1. low-density non-crystalline InGaZnO4 (mass density 5.53 g/cm³), Ga atom (neighbours O at 1.82, 1.84 and 1.87 Å; H at 1.62 Å; nearest metal Ga at 3.06 Å; 1.62 Å from the defect) at an O vacancy holding two H (charge +2; as one H on metal and a hydroxyl; the missing O was bonded to 3 In and 1 Ga; nearest metals Ga at 1.9 Å, In at 2.3 Å, In at 2.4 Å, In at 2.6 Å and In at 3.5 Å): r2SCAN (remark: not checked against measurements; a learned potential made the glass; includes a lasting rearrangement of the glass; without the cell's charged background, about 0.2 eV higher per unit of positive charge; with the core hole its sign may differ) initial-state Ga 1s core-level binding energy shift relative to the Ga average in the defect-free film 0.49 eV, initial-state Ga 1s core-level binding energy shift relative to the same atom in the defect-free structure 0.74 eV